Calculated properties

Calculations on Ca3Cu3(AsO4)4 (P2_1/c, no. 14) with r²SCAN+U yield a magnetic ordering (Curie) temperature of 1.4 K.

With r²SCAN, we obtain for TiCoIrSi (F-43m) a magnetic ordering (Curie) temperature of 241 K, a mean-field transition temperature T_MF of 277 K, a Curie–Weiss temperature of 277 K, a magnon bandwidth W of 84 meV, a spin stiffness D of 300 meV Å² and an exchange stiffness A of 4.6 pJ/m.

With r²SCAN, we obtain for Ra4LuMn3O12 (R-3m, no. 166) a magnetic ordering (Curie) temperature of 70 K, a mean-field transition temperature T_MF of 99 K, a Curie–Weiss temperature of 97 K, a magnon bandwidth W of 33 meV, a spin stiffness D of 70 meV Å² and an exchange stiffness A of 0.79 pJ/m.

With r²SCAN, we obtain for V2Mn2Ga (I4mm) (remark: may be wrong, to judge by measurements) a magnetic ordering (Curie) temperature of 2380 K, a mean-field transition temperature T_MF of 3420 K, a Curie–Weiss temperature of -3870 K, a magnon bandwidth W of 865 meV, a spin stiffness D of 6220 meV Å² and an exchange stiffness A of 39 pJ/m.

Calculations on Y8Sn5P (I-4, no. 82) with r²SCAN yield a magnetic ordering (Curie) temperature of 24 K, a mean-field transition temperature T_MF of 26 K, a Curie–Weiss temperature of 26 K, a magnon bandwidth W of 164 meV, a spin stiffness D of 1080 meV Å² and an exchange stiffness A of 0.93 pJ/m.

With r²SCAN, we obtain for tetragonal molybdenum(IV) oxide a magnetic ordering (Curie) temperature of 488 K, a spin stiffness D of 142 meV Å² and an exchange stiffness A of 3.3 pJ/m.

With r²SCAN, we obtain for L10 NiCu a magnetic ordering (Curie) temperature of 76 K.

Calculations on V6Si5 (Ibam) with r²SCAN yield a magnetic ordering (Curie) temperature of 97 K, a mean-field transition temperature T_MF of 116 K, a Curie–Weiss temperature of 116 K, a spin stiffness D of 709 meV Å² and an exchange stiffness A of 2.7 pJ/m.

With r²SCAN, we obtain for PbNiOsO6 (P312, no. 149) a magnetic ordering (Curie) temperature of 30 K, a mean-field transition temperature T_MF of 38 K, a Curie–Weiss temperature of 38 K, a magnon bandwidth W of 14 meV, a spin stiffness D of 56 meV Å² and an exchange stiffness A of 0.38 pJ/m.

Calculations on Cr2MnRu (P4mm, no. 99) with r²SCAN yield a magnetic ordering (Curie) temperature of 1960 K, a mean-field transition temperature T_MF of 2840 K, a Curie–Weiss temperature of -2950 K, a magnon bandwidth W of 767 meV, a spin stiffness D of 1620 meV Å² and an exchange stiffness A of 37 pJ/m.

With r²SCAN, we obtain for V2Ru3Si (Cmmm) a magnetic ordering (Curie) temperature of 188 K, a spin stiffness D of 217 meV Å² and an exchange stiffness A of 1.8 pJ/m.

Calculations on K3Mn2O8 (R-3m, no. 166) with r²SCAN yield a magnetic ordering (Curie) temperature of 63 K, a spin stiffness D of 323 meV Å² and an exchange stiffness A of 0.65 pJ/m.